First-principles data

Formula  Case  Functional  Remark  ⁷¹Ga NMR quadrupolar coupling parameter C_Q [MHz]
amorphous InGaZnO4 of low density (5.24 g/cm³)  Ga atom (bonded to 4 O; 3.09 Å from the defect) at an O vacancy holding two H (charge 0; as two H on metals; the missing O was bonded to 2 In and 2 Zn; nearest metals Zn at 2.1 Å, In at 2.2 Å, Zn at 2.6 Å, In at 3.2 Å and Ga at 3.4 Å)  LAK on r2SCAN geometries  such values missed their lab check; a learned potential made the glass; includes a lasting rearrangement of the glass  14.9